First-principles data

## amorphous In-Zn oxide (In:Zn = 1:2), Zn atom (bonded to 4 O; 3.20 Å from the defect) at interstitial H (charge -1; as H on metal; nearest metals Zn at 1.7 Å, Zn at 1.8 Å, In at 2.9 Å, Zn at 3.0 Å and Zn at 3.2 Å)
r²SCAN results
remark: not checked against measurements; a learned potential made the glass; usually not the lowest form at this charge; without the cell's charged background, about 0.2 eV higher per unit of positive charge; with the core hole its sign may differ
initial-state Zn 1s binding-energy shift (relative to its element's mean in the defect-free film): 0.40 eV
initial-state Zn 1s binding-energy shift (relative to the same atom without the defect): -0.03 eV

## amorphous InGaZnO4 with a low mass density of 5.53 g cm⁻³, Zn atom (bonded to 3 O; to 4 O without the defect; 1.69 Å from the defect) at an O vacancy with one H 2.7 Å away (charge -1; as H on metal; the missing O was bonded to 2 In and 1 Zn; the metals nearest to the vacant site are Zn at 1.7 Å, In at 1.7 Å, In at 2.3 Å, Zn at 3.2 Å and In at 3.3 Å)
r²SCAN results
remark: not checked against measurements; a learned potential made the glass; metals trap two of the electrons, and in HSE06 such forms are almost never as stable as charge +1; without the cell's charged background, about 0.2 eV higher per unit of positive charge; with the core hole its sign may differ
initial-state Zn 1s binding-energy shift (relative to its element's mean in the defect-free film): 0.67 eV
initial-state Zn 1s binding-energy shift (relative to the same atom without the defect): 0.63 eV

## amorphous Ga-Zn mixed oxide with a molar Ga-to-Zn ratio of 1:5, Zn atom (bonded to 4 O; 3.91 Å from the defect) at interstitial H (charge -1; as H on metal; nearest metals Zn at 1.6 Å, Zn at 1.7 Å, Zn at 2.4 Å, Zn at 2.4 Å and Zn at 3.0 Å)
r²SCAN results
remark: not checked against measurements; a learned potential made the glass; usually not the lowest form at this charge; without the cell's charged background, about 0.2 eV higher per unit of positive charge; with the core hole its sign may differ
initial-state Zn 1s binding-energy shift (relative to its element's mean in the defect-free film): -0.32 eV
initial-state Zn 1s binding-energy shift (relative to the same atom without the defect): -0.54 eV

## amorphous In-Ga-Zn oxide (In:Ga:Zn = 1:3:6), Zn atom (bonded to 3 O and 1 H; to 3 O without the defect; 1.70 Å from the defect) at interstitial H (charge -1; as H on metal; nearest metals Zn at 1.6 Å, Zn at 1.7 Å, Zn at 2.9 Å, Zn at 3.1 Å and Zn at 3.2 Å)
r²SCAN results
remark: not checked against measurements; a learned potential made the glass; usually not the lowest form at this charge; includes a lasting rearrangement of the glass; without the cell's charged background, about 0.2 eV higher per unit of positive charge; with the core hole its sign may differ
initial-state Zn 1s binding-energy shift (relative to its element's mean in the defect-free film): 0.61 eV
initial-state Zn 1s binding-energy shift (relative to the same atom without the defect): -0.22 eV

## amorphous Ga-Zn mixed oxide with a molar Ga-to-Zn ratio of 2:1, Zn atom (bonded to 4 O; 3.46 Å from the defect) at interstitial H (charge -1; as a hydroxyl; nearest metals Zn at 2.3 Å, Ga at 2.5 Å, Ga at 3.1 Å, Zn at 3.4 Å and Ga at 3.4 Å)
r²SCAN results
remark: not checked against measurements; a learned potential made the glass; metals trap two of the electrons; without the cell's charged background, about 0.2 eV higher per unit of positive charge; with the core hole its sign may differ
initial-state Zn 1s binding-energy shift (relative to its element's mean in the defect-free film): -0.08 eV
initial-state Zn 1s binding-energy shift (relative to the same atom without the defect): -0.16 eV

## amorphous In-Zn mixed oxide with a molar In-to-Zn ratio of 1:1, Zn atom (bonded to 4 O; 3.82 Å from the defect) at an O vacancy holding one H (charge +1; as H on metal; the missing O was bonded to 1 In and 2 Zn; nearest metals Zn at 1.8 Å, Zn at 1.9 Å, In at 2.4 Å, In at 3.4 Å and Zn at 3.5 Å)
r²SCAN results
remark: not checked against measurements; a learned potential made the glass; without the cell's charged background, about 0.2 eV higher per unit of positive charge; with the core hole its sign may differ
initial-state Zn 1s binding-energy shift (relative to its element's mean in the defect-free film): -0.26 eV
initial-state Zn 1s binding-energy shift (relative to the same atom without the defect): -0.03 eV

## a-In–Ga–Zn–O with cation ratio In:Ga:Zn = 2:1:3, Zn atom (bonded to 4 O; 3.11 Å from the defect) at interstitial H (charge -1; as H on metal; nearest metals Zn at 1.7 Å, Zn at 1.9 Å, Zn at 2.5 Å, Zn at 2.8 Å and Zn at 3.1 Å)
r²SCAN results
remark: not checked against measurements; a learned potential made the glass; usually not the lowest form at this charge; includes a lasting rearrangement of the glass; without the cell's charged background, about 0.2 eV higher per unit of positive charge; with the core hole its sign may differ
initial-state Zn 1s binding-energy shift (relative to its element's mean in the defect-free film): -0.04 eV
initial-state Zn 1s binding-energy shift (relative to the same atom without the defect): 0.04 eV

## amorphous Ga-Zn mixed oxide with a molar Ga-to-Zn ratio of 1:2, Zn atom (bonded to 3 O and 1 H; to 4 O without the defect; 1.73 Å from the defect) at an O vacancy with one H 2.1 Å away (charge +1; as H on metal; the missing O was bonded to 3 Ga; the metals nearest to the vacant site are Ga at 1.9 Å, Ga at 2.2 Å, Ga at 2.4 Å, Zn at 2.6 Å and Zn at 2.7 Å)
r²SCAN results
remark: not checked against measurements; a learned potential made the glass; without the cell's charged background, about 0.2 eV higher per unit of positive charge; with the core hole its sign may differ
initial-state Zn 1s binding-energy shift (relative to its element's mean in the defect-free film): 0.39 eV
initial-state Zn 1s binding-energy shift (relative to the same atom without the defect): 0.57 eV

## a-In–Ga–Zn–O with cation ratio In:Ga:Zn = 10:1:1, Zn atom (bonded to 5 O; to 4 O without the defect; 2.74 Å from the defect) at interstitial H (charge -1; as a hydroxyl; nearest metals Ga at 2.7 Å, Zn at 2.7 Å, In at 2.8 Å, In at 3.0 Å and In at 3.2 Å)
r²SCAN results
remark: not checked against measurements; a learned potential made the glass; it may ionize in a larger cell; metals trap two of the electrons, and in HSE06 such forms are almost never as stable as charge +1; includes a lasting rearrangement of the glass; without the cell's charged background, about 0.2 eV higher per unit of positive charge; with the core hole its sign may differ
initial-state Zn 1s binding-energy shift (relative to its element's mean in the defect-free film): -0.05 eV
initial-state Zn 1s binding-energy shift (relative to the same atom without the defect): -0.39 eV

## a-In–Ga–Zn–O with cation ratio In:Ga:Zn = 5:1:3, Zn atom (bonded to 4 O and 1 H; to 4 O without the defect; 2.03 Å from the defect) at two interstitial H from a split H2 (charge 0; as one H on metal and a hydroxyl; the metals nearest to either H are Zn at 1.7 Å, Zn at 2.0 Å, In at 2.5 Å, In at 2.6 Å and In at 2.6 Å)
r²SCAN results
remark: not checked against measurements; a learned potential made the glass; with the core hole its sign may differ
initial-state Zn 1s binding-energy shift (relative to its element's mean in the defect-free film): 0.01 eV
initial-state Zn 1s binding-energy shift (relative to the same atom without the defect): 0.06 eV

## amorphous In-Ga-Zn oxide (In:Ga:Zn = 5:1:6), Zn atom (bonded to 4 O; 3.23 Å from the defect) at interstitial H (charge -1; as H on metal; nearest metals Zn at 1.6 Å, In at 2.0 Å, Zn at 2.4 Å, Zn at 2.6 Å and Zn at 3.2 Å)
r²SCAN results
remark: not checked against measurements; a learned potential made the glass; usually not the lowest form at this charge; includes a lasting rearrangement of the glass; without the cell's charged background, about 0.2 eV higher per unit of positive charge; with the core hole its sign may differ
initial-state Zn 1s binding-energy shift (relative to its element's mean in the defect-free film): -0.05 eV
initial-state Zn 1s binding-energy shift (relative to the same atom without the defect): 0.21 eV

## a-In–Ga–Zn–O with cation ratio In:Ga:Zn = 1:1:2, Zn atom (bonded to 4 O; 3.55 Å from the defect) at an O vacancy with one H 4.3 Å away (charge -1; as H on metal; the missing O was bonded to 2 In and 2 Zn; the metals nearest to the vacant site are In at 1.7 Å, Zn at 1.9 Å, Zn at 2.0 Å, Zn at 2.6 Å and Zn at 3.3 Å)
r²SCAN results
remark: not checked against measurements; a learned potential made the glass; it may ionize in a larger cell; metals trap two of the electrons, and in HSE06 such forms are almost never as stable as charge +1; includes a lasting rearrangement of the glass; without the cell's charged background, about 0.2 eV higher per unit of positive charge; with the core hole its sign may differ
initial-state Zn 1s binding-energy shift (relative to its element's mean in the defect-free film): 0.18 eV
initial-state Zn 1s binding-energy shift (relative to the same atom without the defect): 0.07 eV

## a-In–Ga–Zn–O with cation ratio In:Ga:Zn = 1:3:2, Zn atom (bonded to 5 O; 3.84 Å from the defect) at an O vacancy holding one H (charge +1; as H on metal; the missing O was bonded to 2 Ga and 2 Zn; nearest metals Zn at 1.7 Å, Ga at 1.9 Å, Ga at 2.3 Å, Zn at 2.4 Å and Ga at 3.4 Å)
r²SCAN results
remark: not checked against measurements; a learned potential made the glass; without the cell's charged background, about 0.2 eV higher per unit of positive charge; with the core hole its sign may differ
initial-state Zn 1s binding-energy shift (relative to its element's mean in the defect-free film): -0.04 eV
initial-state Zn 1s binding-energy shift (relative to the same atom without the defect): 0.00 eV

## a-In–Ga–Zn–O with cation ratio In:Ga:Zn = 1:2:1, Zn atom (neighbours O at 1.92, 1.93 and 1.94 Å; H at 1.76 Å; nearest metal Zn at 3.12 Å; 1.76 Å from the defect) at an O vacancy holding two H (charge +2; as one H on metal and a hydroxyl; the missing O was bonded to 2 In, 1 Ga and 1 Zn; nearest metals Zn at 2.0 Å, In at 2.2 Å, In at 2.3 Å, Ga at 2.5 Å and In at 3.4 Å)
r²SCAN results
remark: not checked against measurements; a learned potential made the glass; without the cell's charged background, about 0.2 eV higher per unit of positive charge; with the core hole its sign may differ
initial-state Zn 1s binding-energy shift (relative to its element's mean in the defect-free film): 0.61 eV
initial-state Zn 1s binding-energy shift (relative to the same atom without the defect): 0.77 eV

## amorphous Ga-Zn oxide (Ga:Zn = 1:1), Zn atom (bonded to 4 O; 3.96 Å from the defect) (the higher in shift of 2 such) at an O vacancy holding one H (charge +1; as H on metal; the missing O was bonded to 3 Ga; nearest metals Ga at 1.9 Å, Ga at 2.4 Å, Ga at 2.8 Å, Zn at 2.9 Å and Zn at 3.4 Å)
r²SCAN results
remark: not checked against measurements; a learned potential made the glass; without the cell's charged background, about 0.2 eV higher per unit of positive charge; with the core hole its sign may differ
initial-state Zn 1s binding-energy shift (relative to its element's mean in the defect-free film): 0.14 eV
initial-state Zn 1s binding-energy shift (relative to the same atom without the defect): 0.05 eV

## amorphous In-Zn oxide (In:Zn = 1:3), Zn atom (bonded to 4 O; 3.65 Å from the defect) at interstitial H (charge -1; as H on metal; nearest metals In at 1.8 Å, Zn at 2.5 Å, Zn at 2.6 Å, Zn at 2.7 Å and Zn at 3.2 Å)
r²SCAN results
remark: not checked against measurements; a learned potential made the glass; usually not the lowest form at this charge; without the cell's charged background, about 0.2 eV higher per unit of positive charge; with the core hole its sign may differ
initial-state Zn 1s binding-energy shift (relative to its element's mean in the defect-free film): -0.13 eV
initial-state Zn 1s binding-energy shift (relative to the same atom without the defect): 0.02 eV